crystal; case; theory; remark; result
a shorted capacitor of polar (Pca21) Hf0.5Zr0.5O2 (111) between Pt(111) electrodes; 6 cation planes thick, ordered alloy, fcc Pt strained to fit the film, abrupt single-domain model, polarization counted from cubic fluorite, with 1/2 H added for each outermost cation at its top interface, polarized toward the top interface; PBEsol on r2SCAN+rVV10 geometries; "not checked against measurements; an electrode reconstructed"; out-of-plane electric field in the film (negative if it opposes the polarization) -1.4 MV/cm
amorphous InGaZnO4 with an amorphous SiO2 overlayer; "Si atom (bonded to 4 O at 1.58 to 1.68 Å; 3.3 Å from the defect's centre; 0.3 Å into the amorphous SiO2 from the interface) at an O vacancy (charge +2; 3.2 Å into the amorphous SiO2 from the interface) in a stack"; HSE06; "one small model of the interface; includes a wider rearrangement of the stack; atoms move off their sites"; intrinsic-atomic-orbital (IAO) charge of Si (ground state) 1.73 e